Compound; Symmetry; Case; Functional; Energy of cleavage [J m-2]
WVS4; C2/m, #12; ultrathin sheet, number of layers: 3; r2SCAN+D3(BJ)-ATM; 0.38